Simulation summary

We ran HSE06 hybrid DFT on a nearest-neighbor Fe_{i}–In_{Si} pair in elemental silicon (charge 0, spin 3/2, about C2v symmetry, nucleus: Si with 4 Si at 2.35 to 2.39 Å and 1 Fe at 2.81 Å, 2.81 Å from the atom with the most spin) (remark: the isotropic part lacks core polarization) and found that its ²⁹Si isotropic hyperfine coupling constant is -4.17 MHz and its anisotropic part b of the silicon-29 hyperfine interaction (where A∥ = a + 2b) is 0.81 MHz.